rhombohedral NbVC2 (niobium vanadium carbide) in No. 166 was studied in DFT (r2SCAN), where its modulus of the vanadium nuclear quadrupole coupling e²Qq/h equals 0.936 MHz, its highest NQR transition frequency for V equals 0.200 MHz, its principal component of the electric field gradient at the carbon site equals 0.09 ×10²¹ V/m² and its ηQ(C) equals 0.10.
rhombohedral Pb3EuI8 (lead europium iodide) in No. 166 was studied in hybrid DFT (HSE06), where its computed band-gap energy equals 2.20 eV.
Within r²SCAN+rVV10, orthorhombic C8H6O5Zn in No. 29 is found to have a me* along c of 3.0 m_0, a conduction-band effective mass along b of 5.0 m_0 and a me* along a of 6.4 m_0.
Within DFT (r2SCAN), monoclinic Sc-Zr compound ScZr in No. 12 is found to have a Sc–Sc nearest-neighbor distance of 3.12 Å and a Zr–Zr nearest-neighbor distance of 3.17 Å.
Within r²SCAN+rVV10, C8H8N2OS in P-1 is found to have a conduction-band effective mass at 7° to the b direction of 2.0 m_0, an effective mass of conduction electrons along a direction inclined 21° to the reciprocal lattice vector a* of 15 m_0 and an effective mass of electrons at an angle of 10° to the normal of the ab plane of 24 m_0.
Within DFT (r2SCAN), Gd-155 Mossbauer data on orthorhombic GdRuGe (gadolinium ruthenium germanide) in No. 62 is found to have a Gd IS (vs. SmPd3 source) of 0.33 mm/s, an e²qQ for Gd of 3.02 mm/s, a principal component of the electric field gradient at the gadolinium site of 6.85 ×10²¹ V/m² and a ηQ(Gd) of 0.54.
Within r²SCAN shifted to the HSE06 gap, BaTiO3 in C2/m is found to have a photon energy at which the direct absorption coefficient reaches 1 μm⁻¹ of 5.44 eV, a computed absorption onset energy minus bandgap of 0.09 eV, a photon energy at which the direct absorption coefficient reaches 10 μm⁻¹ of 5.58 eV, a direct contribution to the absorption coefficient at 589 nm of 0.00 per μm and an ideal solar cell efficiency for a 0.5 μm thick absorber with direct absorption only of 0.0 %.
monoclinic U2Os3Si5 (uranium osmium silicide) in No. 15 was studied in DFT (r2SCAN), where its E_f equals -0.62 eV atom⁻¹.
orthorhombic Ca5Si2Te2 in No. 64 was studied in r²SCAN+rVV10, where its E_f equals -1.20 eV atom⁻¹.
Within DFT (r2SCAN), monoclinic NaHg2AcF8 (sodium mercury actinium fluoride) in No. 10 is found to have an electron occupation of the 2p subshell per fluorine atom of 5.6 and an occupied F 2p band center relative to the valence band maximum of -1.95 eV.
Within r²SCAN+U, orthorhombic GdMnO3 is found to have a Js of 0.60 T.
Within r²SCAN+rVV10, monoclinic C5H6N4OS in No. 15 is found to have an electron DOS mass mde of 2.6 m_0, a 300 K effective density of conduction-band states NC of 1e+20 cm^-3, an energy separation between the two lowest conduction bands of 0.03 eV, a hole effective mass of 11 m_0, a hole density-of-states effective mass of 6.9 m_0 and a valence-band effective DOS at room temperature of 4.5e+20 cm^-3.
tetragonal Ba-Zn-Al compound BaZn6Al2 in No. 123 was studied in DFT (r2SCAN), where its electron occupation of the 5p subshell per barium atom equals 6.0, its barium 5p band centre (filled states only, Fermi level at zero) equals -13.33 eV, its electron occupation of the 3d subshell per zinc atom equals 10, its zinc 3d band centre (filled states only, Fermi level at zero) equals -7.72 eV, its electron occupation of the 3p subshell per aluminum atom equals 3.2 and its aluminum 3p band centre (filled states only, Fermi level at zero) equals -2.77 eV.
Within DFT (r2SCAN), cubic PdIr5S8 (palladium iridium sulfide) in No. 216 is found to have a density of states at the Fermi level with spin-orbit coupling of 0.47 per eV per atom.
triclinic V3O2F6 in No. 2 was studied in r²SCAN+U, where its E_f equals -2.93 eV atom⁻¹.
Within DFT (r2SCAN), Sc3Ir7Si4 in C2/m is found to have a bare Drude plasma energy of 2.63 eV, a smallest principal value of unscreened ħω_p of 1.64 eV, an energy of the lowest-lying plasmon of 21.71 eV, a fraction of incident sunlight absorbed by an opaque specimen of 45 %, a daylight transmittance of a 10 nm film of 22 % and a bandwidth of hyperbolic dispersion of 0.00 eV.